Simulation summary

1. monoclinic Hg2S2SeTe2Zn3 in Cm: r2SCAN energy of mixing ΔE_mix (reference states: Hg2Zn3Se3Te2 and Hg2Zn3S3Te2, both in space group Cm) 1.649 meV per atom